DFT results

## fluorite-type PtAl2 (Fm-3m), (110) surface, 12.6 Å film
DFT (PBE) results
work function: 4.5 eV

## 1T-HfSe2 (P-3m1), sheet, 2 layers
PBE+D3(BJ) results
remark: doubtful
hole mass (harmonic mean over directions): 0.179 m_e

## ordered Zr0.25Ti0.75O2 (Cmmm), (100) face, 9.9 Å slab
DFT (PBE) results
surface energy: 0.7 J/m²

## NiCu3 (Pmmm), (110) face, 8.3 Å slab
PET-MAD-S 1.6 (machine-learned potential) results
surface energy: 1.8 J/m²